{"compound": "clean GaN(000-1)-(2×2) surface with Ga adatoms", "system": "neutral Sn atom on Ga's site, 1.05 nm² cell", "method": "r²SCAN+rVV10", "remark": "the polar slab has an unscreened field; the reference has a trapped carrier, so it depends on that one's depth", "mean length of the Sn atom's bonds to the host (in an adatom's place) [Å]": 2.24, "mean length of the Sn atom's bonds to the host (in the second atomic layer) [Å]": 2.10, "mean length of the Sn atom's bonds to the host (in the fourth atomic layer) [Å]": 2.05, "mean length of the Sn atom's bonds to the host (in the sixth atomic layer) [Å]": 2.04}